Simulation summary

When the neutral Sc self-interstitial (Sc_i) in ordered Sc0.375Ga0.125Al0.5N in Cm (32-atom supercell, elemental reference states) is calculated with DFT-PBEsol, the E_f is 4.53 eV.
We ran r2SCAN+D3(BJ) on a neutral vacant Sn site (VSn) in IrPdZnSn in I-4m2 (32-atom supercell, elemental reference states) and found that its E_f is 1.57 eV.